Simulation summary

## gaseous CoF3⁻, quartet, anion of: cobalt trifluoride
ωB97X-D3(BJ) results
Co-F distance (center to ligand): 1.851 Å
smallest F-Co-F angle: 115 degrees
largest F-Co-F angle: 123 degrees

## gaseous CoF(CO)2⁻, doublet, anion of: dicarbonylfluorocobalt
ωB97X-D3(BJ) results
Co-F distance: 1.843 Å
Co-C distance (center to ligand): 1.762 Å
C-Co-C angle: 95 degrees
C-Co-F angle: 133 degrees

## gaseous CoF(CO)2, name: dicarbonylfluorocobalt
ωB97X-D3(BJ) results
Co-F distance: 1.797 Å
Co-C distance (center to ligand): 1.884 Å
C-Co-C angle: 100 degrees
C-Co-F angle: 130 degrees

## gaseous CoF(CO)⁻, doublet, anion of: carbonylfluorocobalt
ωB97X-D3(BJ) results
Co-F distance: 1.835 Å
Co-C distance: 1.676 Å
C-Co-F angle: 180 degrees